Calculated properties

cubic ordered AlSb0.25As0.75 (space group No. 215) ((001)-plane biaxial strain: +1.5%) was studied in GGA-PBEsol, where its volume equals 24.8 Å³/atom.

α-MgCl2 (space group No. 166) was studied in PBE+D3(BJ) (remark: without LO-TO splitting), where its ω_max(Γ) equals 348 cm⁻¹.

In3AlN4 (space group R3m) was studied in GGA-PBEsol, where its volume equals 14.2 Å³/atom.

Within r²SCAN+rVV10, TiS2 (space group P-3m1) (+1% biaxial strain in the (0001) plane) (remark: without LO-TO splitting) is found to have an ω_max(Γ) of 371 cm⁻¹.

Within r²SCAN, a sheet of MoTe2 is found to have an EA of 3.94 eV.

zinc-blende AlAs (space group F-43m) (+0.75% uniaxial strain along [111]) was studied in MACE-MPA-0 (machine-learned potential), where its lowest Γ-point phonon frequency excluding acoustic modes (imaginary reported as negative) equals 327.3 cm⁻¹.

Within r²SCAN, monoclinic ordered W0.8Mo0.2C (space group No. 8) (under uniaxial strain of -3% in the [010] direction, other dimensions fixed) is found to have a ⟨d_NN⟩ of 2.176 Å, a minimum first-shell distance around W of 2.174 Å and a distance from W to its farthest first-shell neighbor of 2.197 Å.

Within GGA-PBEsol, hexagonal AuPdIn (space group No. 194) (at the lattice parameters of AuCuIn) is found to have a ⟨d_NN⟩ of 2.673 Å and a ⟨d_NN⟩ (Pd site, 11-fold coordination) of 2.838 Å.

Within PBE+U, orthorhombic GeSnO3 (space group No. 38) is found to have an electron effective mass m* of 0.36 mₑ.

rhombohedral CaSnSe2 (space group No. 166) was studied in MACE-MPA-0 (machine-learned potential), where its bulk modulus B equals 49 GPa.

Bi2Sb2SeTe5 (space group R3m) was studied in PBE+D3(BJ) (remark: doubtful: the gap is so narrow that the bands may be crossed or inverted), where its computed band gap equals 0.07 eV.

trigonal Tl8WSSe6 (space group No. 156) was studied in rVV10, where its crystallographic density D_x equals 7.768 g/cm³, its ⟨d_NN⟩ equals 2.772 Å, its lattice parameter a equals 4.126 Å, its c equals 33.70 Å and its mean distance between the Tl site and its first-shell neighbors equals 2.910 Å.